First-principles data

* rocksalt PuSb(001) surface, 9.2 Å film: DFT (r2SCAN) work function Φ 3.95 eV
* K2NbCl6 (space group P-3m1), (0001) surface, 11.3 Å film: HISS+SOC work function Φ 4.70 eV
* FeMnB₃(001) surface (space group Cmcm), 8.8 Å film: DFT (PBEsol) work function Φ 5.45 eV
* Co₂Mo₂W(110) surface (space group I4mm), 8.8 Å film: hybrid DFT (HSE06) (remark: doubtful) work function Φ 4.81 eV
* RhZrMg₂(110) surface (space group P4mm), 6.9 Å film: rMS-RPBEl work function Φ 3.67 eV
* Al₃Zn(010) surface (space group C2/m), 4.2 Å film: DFT (PBEsol) work function Φ 4.35 eV
* SnAuPd₄(100) surface (space group C2/m), 12.5 Å film: r2SCAN+SOC work function Φ 4.41 eV
* YTe₂, (100)-oriented film, about 11 Å thick, with S for the outermost Te: HSEsol work function Φ 6.16 eV
* WNbS₃Se (space group P2₁/m), freestanding sheet, 1 layer: MS1 (remark: doubtful) work function Φ 5.95 eV
* MoCo₂Si₃(112̄0) surface (space group R3m), 5.7 Å film: DFT (r2SCAN) (remark: doubtful) work function Φ 4.56 eV
* GaZn₂Ti₃(110) surface (space group P4/mmm), 7.9 Å film: DFT-LDA work function Φ 4.09 eV
* Al₂Ni₂Co, (001)-oriented film, about 7 Å thick (on the ordered crystal's own axes), with Cu for the outermost Ni: HSE12s (remark: doubtful) work function Φ 4.39 eV
* Ca3Cu4Ga4 (space group I-43m), (001) surface, 11.1 Å film: hybrid DFT (HSE06) work function Φ 4.19 eV
* V₂Ti₃N₄(001) surface (space group C2/m), 6.2 Å film: DFT (PBEsol) work function Φ 3.79 eV
* PoSe3 (space group Im-3m), (001) surface, 17.6 Å film: DFT (r2SCAN) (remark: doubtful: the k-mesh, or the interpolation on it, may be too coarse) work function Φ 5.32 eV
* Ir4Zn5, (110) film, about 11 Å thick ({100} on the underlying cubic axes): hybrid DFT (HSE06) work function Φ 5.03 eV
* PdMoTa₂(110) surface (space group P4/mmm), 9.1 Å film: r2SCAN+SOC work function Φ 4.59 eV
* GdFe2B2 (space group I4/mmm), (101) surface, 13.4 Å film: DFT (PBEsol) work function Φ 4.62 eV
* Ru₃V, (111)-oriented film, about 9 Å thick, with Ni for the outermost Ru: hybrid DFT (HSE06) work function Φ 4.43 eV
* Mo₂Nb₂Zr, (001)-oriented film, about 9 Å thick (on the ordered crystal's own axes), with W for the outermost Mo: HSEsol work function Φ 4.74 eV
* SnGa₂Au₂Sr(112̄0) surface (space group P3̄m1), 6.8 Å film: DFT (PBEsol) work function Φ 3.89 eV
* Au₆SrSi(101̄0) surface (space group R3̄m), 9.7 Å film: HSEsol work function Φ 4.29 eV
* CrPd2O6, sheet: DFT (r2SCAN) work function Φ 7.73 eV
* BaLa3 (space group P4/mmm), (110) surface, 5.2 Å film: vdW-DF-cx work function Φ 1.33 eV
* Pd4Ni2Ge2Si (space group Amm2), (010) surface, 16.3 Å film: DFT (r2SCAN) work function Φ 4.65 eV
* Y₆PSe₃S₂(010) surface (space group C2/m), 5.9 Å film: hybrid DFT (HSE06) work function Φ 2.44 eV
* PuCl₃(0001) surface (space group P6₃/m), 4.2 Å film: DFT (PBEsol) (remark: doubtful) work function Φ 5.39 eV
* Fe2PtNi (space group I4/mmm), (100) surface, 3.6 Å film: BEEF-vdW work function Φ 4.86 eV
* Sn₂Pd₈Pt(001) surface (space group Immm), 11.8 Å film: r2SCAN+SOC work function Φ 4.82 eV
* RhV(100) surface (space group Cmmm), 17.3 Å film: HISS work function Φ 4.58 eV
* TiZrHfS₆, Cl at the S position (Cl_S) (next to 2 Hf and 1 Zr) in a sheet, 5.56% Cl: DFT (r2SCAN) work function Φ 5.44 eV
* AuPd₃Cr(001) surface (space group C2/c), 9.0 Å film: DFT (PBEsol) (remark: not the ground state) work function Φ 5.04 eV